First-principles data

Q: What does HSE06 on r2SCAN geometries give for a Ga atom (bonded to 4 O; 3.34 Å from the defect) at an O vacancy (charge +2; the missing O was bonded to 3 In and 1 Zn; nearest metals Zn at 1.7 Å, In at 2.2 Å, In at 2.3 Å, Ga at 3.1 Å and Ga at 3.3 Å) in InGaZnO₄ in the amorphous phase (remark: such values missed their lab check; a learned potential made the glass; includes a lasting rearrangement of the glass)?
A: The ⁷¹Ga C_Q is 22.1 MHz.